{"formula": "4H-silicon carbide", "case": "Pd_Si, polytype 4H, h site of the Si sublattice, defect charge +2", "xc": "PBEsol (partly with r²SCAN force constants) + T-matrix", "remark": "not checked against measurements; the defect's scattering is probably a little low; a charged defect's resonance can depend on the cell's size; from a small supercell, whose images affect the defect strongly", "lowest frequency of resonant phonon scattering, identified from phase shifts, sharp or broad [THz]": 4.0}